When Hf6TiMnPd4 (I4mm) is calculated with SevenNet-0 (machine-learned potential) (remark: not the ground state), the E_f is -0.47 eV atom⁻¹.
We ran optPBE-vdW on Nb8NiPt3 (C2/m) and found that its E_f is -0.35 eV atom⁻¹.
We ran GGA-PBEsol on LaY5PSb5 (Cm) and found that its E_f is -1.25 eV atom⁻¹.
We ran GGA-PBEsol on LaPdAg2In4 (R-3m) and found that its E_f is -0.34 eV atom⁻¹.
When LaPtGa2 (Cmcm) is calculated with HSE (remark: doubtful: it includes the strain energy of another functional's geometry), the E_f is -1.05 eV atom⁻¹.
When FeCu2Al4 (I4/mmm) is calculated with HSE, the E_f is -0.06 eV atom⁻¹.
We ran GGA-PBEsol on Zn3STe2 (Imm2) and found that its E_f is -0.51 eV atom⁻¹.
When ilmenite CdSnO3 (R-3) is calculated with GGA-PBEsol, the E_f is -1.52 eV atom⁻¹.
When ordered Sn0.2Ge0.4Si0.4 (C2/m) is calculated with N12 (remark: doubtful: it includes the strain energy of another functional's geometry), the E_f is 0.09 eV atom⁻¹.
When a freestanding sheet of Hf2TiSe2Te4 (C2/m) (1-layer) is calculated with r2SCAN+D3(BJ), the E_f is -1.01 eV atom⁻¹.
When Ti3Fe (Pm-3n) is calculated with r2SCAN-L (remark: doubtful: it includes the strain energy of another functional's geometry), the E_f is 0.03 eV atom⁻¹.
We ran PET-OMat-S (machine-learned potential) on Sc5MoN6 (C2/m) and found that its E_f is -1.72 eV atom⁻¹.
When Sc2Zr2Ti3MnP4 (Cmm2) is calculated with r2SCAN+rVV10 (remark: doubtful: it includes the strain energy of another functional's geometry), the E_f is -1.14 eV atom⁻¹.
When Pb2ZnSnSe2Te2 (P-1) is calculated with r²SCAN, the E_f is -0.40 eV atom⁻¹.
We ran N12 on Pd3PtCu4 (Im-3m) (remark: doubtful: it includes the strain energy of another functional's geometry) and found that its E_f is -0.15 eV atom⁻¹.
When Sc2Fe3Al (P63/mmc) is calculated with GGA-PBEsol, the E_f is -0.36 eV atom⁻¹.